{"formula": "Cu2ZnSiSe2S2", "sg": "Pc", "xc": "DD-r2SCANH with spin-orbit coupling", "smallest vertical gap relative to the band gap Eg, both from DD-r2SCANH [eV]": 0.00}
{"formula": "hexagonal Sr3SbBO3", "sg": "P63/mmc", "xc": "DD-r2SCANH with spin-orbit coupling", "smallest vertical gap relative to the band gap Eg, both from DD-r2SCANH [eV]": 0.12}
{"formula": "tetragonal Zr3GeO8", "sg": "I-42m", "xc": "DD-r2SCANH with spin-orbit coupling", "smallest vertical gap relative to the band gap Eg, both from DD-r2SCANH [eV]": 0.19}
{"formula": "Y3CuGeSe7", "sg": "P63", "xc": "DD-r2SCANH with spin-orbit coupling", "smallest vertical gap relative to the band gap Eg, both from DD-r2SCANH [eV]": 0.01}
{"formula": "rhombohedral Y3TlO6", "sg": "R-3", "xc": "DD-r2SCANH with spin-orbit coupling", "smallest vertical gap relative to the band gap Eg, both from DD-r2SCANH [eV]": 0.09}
{"formula": "NaGeSbTe3", "sg": "P3m1", "xc": "DD-r2SCANH with spin-orbit coupling", "smallest vertical gap relative to the band gap Eg, both from DD-r2SCANH [eV]": 0.23}
{"formula": "SnS2", "sg": "R-3m", "xc": "DD-r2SCANH with spin-orbit coupling", "smallest vertical gap relative to the band gap Eg, both from DD-r2SCANH [eV]": 0.27}
{"formula": "monoclinic GaScZnO4", "sg": "P2/m", "xc": "DD-r2SCANH with spin-orbit coupling", "smallest vertical gap relative to the band gap Eg, both from DD-r2SCANH [eV]": 0.08}
{"formula": "orthorhombic ZnCaBaP2", "sg": "Cmc21", "xc": "DD-r2SCANH with spin-orbit coupling", "smallest vertical gap relative to the band gap Eg, both from DD-r2SCANH [eV]": 0.14}
{"formula": "monoclinic Al4SrO7", "sg": "C2/c", "xc": "DD-r2SCANH with spin-orbit coupling", "smallest vertical gap relative to the band gap Eg, both from DD-r2SCANH [eV]": 0.00}
{"formula": "monoclinic Nb3InO9", "sg": "P21", "xc": "DD-r2SCANH with spin-orbit coupling", "smallest vertical gap relative to the band gap Eg, both from DD-r2SCANH [eV]": 0.13}
{"formula": "Cd2UO5", "sg": "C2/c", "xc": "DD-r2SCANH with spin-orbit coupling", "smallest vertical gap relative to the band gap Eg, both from DD-r2SCANH [eV]": 0.00}
{"formula": "Li3Zn2SbO6", "sg": "C2/m", "xc": "DD-r2SCANH with spin-orbit coupling", "smallest vertical gap relative to the band gap Eg, both from DD-r2SCANH [eV]": 0.17}
{"formula": "monoclinic Bi3Lu3Sr2Ba4O18", "sg": "Cm", "xc": "DD-r2SCANH with spin-orbit coupling", "smallest vertical gap relative to the band gap Eg, both from DD-r2SCANH [eV]": 0.07}
{"formula": "tetragonal InCd2AgS4", "sg": "I-42m", "xc": "DD-r2SCANH with spin-orbit coupling", "smallest vertical gap relative to the band gap Eg, both from DD-r2SCANH [eV]": 0.00}
{"formula": "orthorhombic Ga2InP3", "sg": "Imm2", "xc": "DD-r2SCANH with spin-orbit coupling", "smallest vertical gap relative to the band gap Eg, both from DD-r2SCANH [eV]": 0.05}
{"formula": "In3GaN4", "sg": "Cm", "xc": "DD-r2SCANH with spin-orbit coupling", "smallest vertical gap relative to the band gap Eg, both from DD-r2SCANH [eV]": 0.00}
{"formula": "triclinic Sn4TeS3", "sg": "P-1", "xc": "DD-r2SCANH with spin-orbit coupling", "smallest vertical gap relative to the band gap Eg, both from DD-r2SCANH [eV]": 0.19}
{"formula": "tetragonal ZnMgS2", "sg": "P-4m2", "xc": "DD-r2SCANH with spin-orbit coupling", "smallest vertical gap relative to the band gap Eg, both from DD-r2SCANH [eV]": 0.00}
{"formula": "orthorhombic MgTe2O5", "sg": "Pbcn", "xc": "DD-r2SCANH with spin-orbit coupling", "smallest vertical gap relative to the band gap Eg, both from DD-r2SCANH [eV]": 0.00}
{"formula": "Ca2Pd3O8", "sg": "C2/m", "xc": "DD-r2SCANH with spin-orbit coupling", "smallest vertical gap relative to the band gap Eg, both from DD-r2SCANH [eV]": 0.13}
{"formula": "orthorhombic Bi2S3", "sg": "Pnma", "xc": "DD-r2SCANH with spin-orbit coupling", "smallest vertical gap relative to the band gap Eg, both from DD-r2SCANH [eV]": 0.06}
{"formula": "tetragonal CdBaAsH", "sg": "P4/nmm", "xc": "DD-r2SCANH with spin-orbit coupling", "smallest vertical gap relative to the band gap Eg, both from DD-r2SCANH [eV]": 0.00}
{"formula": "monoclinic CaTe3O8", "sg": "C2/c", "xc": "DD-r2SCANH with spin-orbit coupling", "smallest vertical gap relative to the band gap Eg, both from DD-r2SCANH [eV]": 0.07}